| Formula | Symmetry | Case | Method | Remark | Result |
|---|---|---|---|---|---|
| BaTeO4 | P21/c | Se substituting for O (site 3 of 4), 1 in 32 | MACE-MPA-0 (machine-learned potential) | doubtful | ΔE_sub 3.62 eV |
| Mg3V2O8 | Cmce | Hf substituting for V, 1 in 4 | r²SCAN+D3(BJ) | - | net spin magnetization integrated over the cell 1 μB; maximum local spin moment 0.333 μB |